Na3LaO6 in P1, gap: G0W0 by G0W0@r2SCAN -> computed minimum direct G0W0 band gap without excitonic effects 6.45 eV
AuRbO2 in Cmcm, gap: G0W0 by G0W0@r2SCAN -> computed minimum direct G0W0 band gap without excitonic effects 4.55 eV